Computed values

Crystal, Symmetry, Method, Result
B2 Be1 Mo2 Ru5, P4/mbm, r2SCAN, crystallographic density Dx 10.26 g/cc; decomposition energy ΔEd (compound minus competing phases) -38 meV/atom; cohesive energy 6.21 eV atom⁻¹; DOS(EF) 0.41 per eV per atom
Fe1 I1 Li2 O6, R3̄, r2SCAN+U, E_f -1.35 eV atom⁻¹
O3 Ra1 Zr1, Pm3̄m, r2SCAN+rVV10, net spin moment 0.00 μB/atom
C4 Lu4 N1 Ni2, Pmm2, "r2SCAN+rVV10, from the optical spectrum", intraband plasma energy ħω_p 3.12 eV